Computed values

compound, symmetry, method, result
Ba3AlP3, P21/c, r2SCAN+rVV10, NN Al–P separation 2.40 Å; NN Ba–P separation 3.13 Å
Co5Rh2, C2/c, r²SCAN, first-neighbor distance r(Co–Co) 2.38 Å; NN Co–Rh separation 2.50 Å
NbSb2 (niobium diantimonide), C2/m, r²SCAN, first-neighbor distance r(Sb–Sb) 2.81 Å; NN Nb–Sb separation 2.85 Å
Ga2VBr8, C2/m, r2SCAN+U+rVV10, NN Ga–Br separation 2.29 Å; NN V–Br separation 2.65 Å